{"compound": "amorphous InGaZnO4 of low density (4.75 g/cm³)", "system": "Ga atom (bonded to 4 O; 3.80 Å from the defect) at an O vacancy holding two H (charge 0; as two H on metals; the missing O was bonded to 1 In and 3 Zn; nearest metals Zn at 1.9 Å, In at 2.0 Å, Zn at 2.1 Å, Zn at 2.9 Å and Zn at 3.1 Å)", "method": "r2SCAN meta-GGA", "remark": "such values missed their lab check; a learned potential made the glass", "quadrupole coupling C_Q of ⁷¹Ga [MHz]": -8.3, "field-gradient asymmetry η": 0.64}
{"compound": "a-In–Ga–Zn–O with cation ratio In:Ga:Zn = 4:2:3", "system": "Ga atom (bonded to 4 O; 3.69 Å from the defect) at an O vacancy holding one H (charge -1; as H on metal; the missing O was bonded to 2 In and 2 Ga; nearest metals In at 1.5 Å, Zn at 1.7 Å, In at 2.3 Å, Ga at 2.8 Å and Ga at 3.7 Å)", "method": "LAK on r2SCAN geometries", "remark": "such values missed their lab check; a learned potential made the glass; metals trap two of the electrons, and in HSE06 such forms are almost never as stable as charge +1; the sign means little, as η is near 1", "quadrupole coupling C_Q of ⁷¹Ga [MHz]": -17.8}